Simulation summary

compound, space group, measured, theory, net magnetic moment [μB/atom]
Ru2VIn, "P4/mmm, tetragonal", -, r2SCAN meta-GGA, 0.00
BaBe(PO4)F, Cc, -, r2SCAN0, 0.00
Co2MnGe, "Pmn21, orthorhombic", "Co2MnGe (Fm-3m): saturation moment per atom = 1.27 μB (low temperature compared to Tc, SQUID magnetometry)", r2SCAN meta-GGA, 1.70
Co3GaGe2, "P6/mmm, hexagonal", -, r2SCAN meta-GGA, 0.00